Computed values

With rev-vdW-DF2, we obtain for the transition state for diffusion of O into the Ni/Si-terminated NiSi(010) surface (axes b < a < c, the most weakly bound atom of an adsorbed layer of 10.4 O atoms/nm² (6 per cell), with the others left on the surface, between its most stable site up to 2.15 Å deep and that 2.15 to 4.3 Å deep) a height of O above the clean surface's top atoms of -1.98 Å, a distance from O to the nearest Si of 1.68 Å, a distance from O to the nearest Ni of 1.88 Å, a distance from O to the nearest other O of the layer of 3.26 Å and a Bader charge of O of -1.36 e.
With rev-vdW-DF2, we obtain for subsurface interstitial O under the Si/Ti-terminated TiSi(210) surface (axes b < c < a, 1.0 O atoms/nm², most stable site up to 2.15 Å deep) (remark: a host atom moved far off its site) a height of O above the clean surface's top atoms of -1.05 Å, a distance from O to the nearest Si of 1.83 Å, a distance from O to the nearest Ti of 1.92 Å and a Bader charge of O of -1.47 e.